Computed values

TM predicts that Zr4IrCu in P4/mmm (remark: doubtful: it includes the strain energy of another functional's geometry) has a formation energy of -0.3 eV/atom.

HSE06 gives Cu2Zn2Ge in P-3m1 a formation energy of 0.0 eV/atom.

HSE06 gives Cu3Sn in I4/mmm a formation energy of 0.0 eV/atom. Experimentally, Cu3Sn (ε) has a formation enthalpy of -33 kJ/mol, or -0.085 eV/atom (298 K).

PET-OMat-S (machine-learned potential) gives AsTe in Fm3̄m a formation energy of 0.1 eV/atom.

PET-OMAD-S (machine-learned potential) gives Cu₂CdGeSe₂S₂ in Fmm2 (1 + 1 superlattice) a formation energy of -0.4 eV/atom.

LDA predicts that rubidium fluoride (RbF) in Cmcm has a formation energy of -2.8 eV/atom. Experiment gives RbF (B1, Fm-3m) a formation enthalpy of -557.7 kJ/mol (298.15 K).

revTPSS gives Ta4VWMn2 in P4/mmm (1 + 1 superlattice) (remark: doubtful: it includes the strain energy of another functional's geometry) a formation energy of -0.1 eV/atom.

r2SCAN predicts that CeZrS₄ in P4/mmm (1 + 1 superlattice) has a formation energy of -1.8 eV/atom.

PBEsol predicts that Cd₄CoCu₃ in P4/mmm has a formation energy of 0.1 eV/atom.

r2SCAN gives ordered Ca₃Sn₀.₅Ge₀.₅O in P4/mmm (1 + 1 superlattice) a formation energy of -1.8 eV/atom.

PBEsol gives Cu4SnGeS2Te4 in Pmn21 (2 + 2 superlattice) a formation energy of -0.1 eV/atom.

rev-vdW-DF2 predicts that ZrTiTe4 in C2/m has a formation energy of -0.8 eV/atom.

optB86b-vdW predicts that PdPtAuZn in P4/mmm (1 + 1 superlattice) (remark: doubtful: it includes the strain energy of another functional's geometry) has a formation energy of -0.3 eV/atom.

LDA gives Sr₂Mg₄CuAu in C2/m (2 + 2 superlattice) (remark: doubtful: it includes the strain energy of another functional's geometry) a formation energy of -0.3 eV/atom.

r2SCAN gives DyCo2BC in I4mm a formation energy of -0.4 eV/atom.

r2SCAN+D3(BJ) predicts that ordered Zr₀.₅Ti₀.₅S₂ in P2/m has a formation energy of -1.7 eV/atom.